Simulation summary

r2SCAN+rVV10 gives GaBr₃ adsorbed on α-cristobalite SiO₂(101) with 4.9 × 10¹⁴ single silanols per cm² (coverage 0.61 per nm², intact) a net Bader charge of the adsorbate of -0.03 e and an E_vac(after adsorption) − E_vac(before adsorption) of 0.43 eV.
rev-vdW-DF2 predicts that SiF₃ on Si/Mo(110) at an Si precoverage of 14.3 atoms/nm² (1.12 nm² cell) has a net Bader charge of the adsorbate of -0.18 e, a change in surface work function after adsorption of 0.33 eV and a highest harmonic vibrational frequency of the adsorbate of 903 cm-1.